Computed values

crystal & symmetry & system & functional & remark & electronic DOS in a window of about ±0.2 eV centered on the Fermi energy [states/eV per atom] \\
\hline
Bi$_{2}$TlIn & P3m1, trigonal & - & DFT-r2SCAN & doubtful & 0.074 \\
TiMoN2 & P63/mmc & +2% biaxial strain in the (0001) plane, other dimensions held & PBE+rVV10L & - & 0.450 \\